First-principles data

Sc2HfN2 (Immm) by PBEsol -> lowest optical phonon frequency at Γ (imaginary shown as negative) 161.4 1/cm, electron-phonon coupling parameter 0.365, electron MFP at 300 K 5.902 nm
In2PbBr2I2 (C2/m), +1.6% biaxial strain in the (100) plane by r2SCAN (remark: without LO-TO splitting) -> highest optical phonon frequency at Γ 113 1/cm
CoCN2 (P6_3/mmc) by PBEsol (remark: doubtful: the cells may be in different spin or electronic states, so their differences needn't come from the stated change) -> maximum zone-centre phonon frequency ω_max of the modelled cell 1938 1/cm
NbVPd8 (Cmmm) by r2SCAN -> ΔEf -0.20 eV atom⁻¹
SnC (P3m1), +2.4% biaxial strain in the (0001) plane, other dimensions held by r2SCAN -> mean NN distance 2.205 Å, minimum first-shell distance around Sn 2.203 Å, largest Sn–ligand distance in the first coordination shell 2.227 Å
AuAsO2 (P2_1/m), +0.8% biaxial strain in the (001) plane by SevenNet-l3i5 (machine-learned potential) (remark: doubtful: it relaxed to a cell whose proportions differ from the given one's by over 8%) -> strain energy per atom 0.392 meV per atom, avg. in-plane stress (+ = tension) 0.480 GPa
LiBa2AgSb2 (P-6m2) by vdW-DF-cx (remark: without LO-TO splitting) -> highest optical phonon frequency at Γ 351 1/cm
Zr2PtSe3STe2 (Cm) by rVV10 -> calculated bandgap energy 0.18 eV
Y2AgSn (Amm2) by MS-PBEl -> ΔEf -0.64 eV atom⁻¹
CaCu5-type SrPt5, +2.4% biaxial strain in the (10-10) plane, other dimensions held by CHGNet 0.3.0 (machine-learned potential) -> strain energy per atom 22.20 meV per atom, avg. in-plane stress (+ = tension) 7.518 GPa
MgHgTe2 (P-4m2), +0.5% biaxial strain in the (001) plane by B3LYP+SOC -> calculated bandgap energy 1.21 eV
InCu4Sn (F-43m) by PET-OMat-S (machine-learned potential) -> lowest optical phonon frequency at Γ (imaginary shown as negative) 45.36 1/cm
AlGaSe5 (I-4) by vdW-DF-C09 -> hole effective mass mh* harmonically averaged over directions 0.519 m₀, G_VRH 24.43 GPa, modulus of elasticity (Hill average) 58.05 GPa, elastic stiffness coefficient c11 64.70 GPa, elastic stiffness coefficient c12 1.92 GPa
ZnCd3SSe2Te (Amm2) by PBEsol -> transverse acoustic velocity vT in polycrystalline form 1.728 km s⁻¹, Debye characteristic temperature from elastic data 192.6 K
δ-AuSn, +1% uniaxial strain along [1-100] by PBEsol -> density of states within about 0.2 eV of the Fermi energy 0.330 states/eV per atom, mean magnitude of the group velocity on the Fermi surface 11.45 10⁵ m/s, strain energy per atom 0.333 meV per atom, axial stress under uniaxial loading (tensile positive) 0.481 GPa
ordered Zr1.5Hf0.5Cu (P4/mmm) by optB88-vdW -> atomic volume 19.2 A^3/atom